Calculated properties

WC gives Pd<sub>2</sub>InGa(11-20) surface (P6<sub>3</sub>/mmc) (8.3 Å film) a calculated band gap of 0.0 eV.

HISS predicts that Nb<sub>4</sub>MnRuIr<sub>6</sub> (C2/m) has a calculated band gap of 0.0 eV.

HSEsol predicts that Sc<sub>3</sub>Zr(110) surface (P4/mmm) (11.3 Å film) has a calculated band gap of 0.0 eV.

HSE gives AlTiTaO<sub>6</sub>(100) surface (P4<sub>2</sub>nm) (4.6 Å film) a calculated band gap of 5.0 eV.

GGA-PBEsol predicts that SrRh2Zn (R-3m) has a calculated band gap of 0.0 eV.

N12 predicts that a (001) film of Au6Cu5In (about 13 Å thick ({110} on the underlying cubic axes), with Ni for the outermost Au) has a calculated band gap of 0.0 eV.

r²SCAN gives Sr<sub>2</sub>CaAg<sub>3</sub>(11-20) surface (P-3m1) (8.0 Å film) a calculated band gap of 0.0 eV.

HISS predicts that Al5As2Sb3 (R3m) has a calculated band gap of 1.6 eV.

HSE gives AuAsTe(001) surface (C2/m) (6.6 Å film) a calculated band gap of 0.8 eV.

HSE gives the (100) surface of RbAgO2 (C2/c) (6.5 Å film) a calculated band gap of 2.9 eV.

GGA-PBEsol gives Y<sub>2</sub>CuTe(001) surface (Cmcm) (8.7 Å film) a calculated band gap of 0.0 eV.

HISS gives MgHg<sub>2</sub>ZnS<sub>4</sub>(11-20) surface (R3m) (10.1 Å film) a calculated band gap of 2.7 eV.

r²SCAN predicts that BeZnSe<sub>2</sub>(010) surface (Pmn2<sub>1</sub>) (7.6 Å film) has a calculated band gap of 3.2 eV.

HSE predicts that scheelite-type RbO<sub>4</sub>I (remark: doubtful: two programs disagree under PBEsol) has a calculated band gap of 4.7 eV.

HSE predicts that Cs2ThI6 (10-10) (P-3m1) (7.2 Å thick film) has a calculated band gap of 4.2 eV.

HSE12s gives LiRuO3 (P21/m) a calculated band gap of 0.0 eV.

HSE predicts that RhCo<sub>3</sub>(311) surface (Pm-3m) (6.5 Å film) has a calculated band gap of 0.0 eV.

r2SCAN+SOC predicts that La<sub>5</sub>YSb<sub>6</sub>(010) surface (C2/m) (6.8 Å film) has a calculated band gap of 0.0 eV.

DFT-LDA predicts that Pb<sub>4</sub>SnSeTe<sub>4</sub>(11-20) surface (R-3m) (9.0 Å film) has a calculated band gap of 0.7 eV.

HSE gives Nb<sub>4</sub>SbSe<sub>8</sub>(001) surface (F-43m) (15.8 Å film) a calculated band gap of 0.0 eV.

HISS+SOC predicts that Tl<sub>4</sub>InBr<sub>5</sub>(110) surface (I4/m) (14.6 Å film) has a calculated band gap of 2.8 eV.

HSE12s predicts that Ba4SrZn5 (P4/mmm) has a calculated band gap of 0.0 eV.

DFT-LDA gives a thin film exposing the (11-20) face of SrMgZn<sub>2</sub>Ge<sub>2</sub> (about 9 Å thick (on the ordered crystal's own axes), with Ag for the outermost Zn) a calculated band gap of 0.0 eV.

vdW-DF-cx predicts that MoIr<sub>2</sub>Rh<sub>4</sub>Ga (P4/mmm) has a calculated band gap of 0.0 eV.

rev-vdW-DF2 gives Nb<sub>5</sub>Pd<sub>2</sub> (I4/mmm) a calculated band gap of 0.0 eV.

HSE03 gives Ag2TcBr6 (R-3) a calculated band gap of 0.0 eV.

HISS gives a sheet of Mg2Al2Se3Te2 (P-3m1) (1 layer) a calculated band gap of 3.2 eV.

HSE predicts that the (11-20) surface of BaSrPtGe (R3m) (11.0 Å film) has a calculated band gap of 0.0 eV.

HSE predicts that alpha-ruthenium tetraphosphide(010) surface (11.6 Å film) has a calculated band gap of 1.0 eV. When bulk RuP4 (r, CdP4 type, P21/c) is measured, the band gap is 0.38 eV (powder, 300 to 500 K, thermal gap, twice the resistivity activation energy, resistivity vs temperature).

HISS predicts that MgSc<sub>5</sub>Ni<sub>4</sub> (P4/mmm) has a calculated band gap of 0.0 eV.

HSE predicts that the (001) surface of Sc3Te2Se2 (C2/m) (13.6 Å film) has a calculated band gap of 0.0 eV.

HSE gives Li<sub>2</sub>ZnSi(0001) surface (P6<sub>3</sub>/mmc) (16.3 Å film) a calculated band gap of 0.0 eV.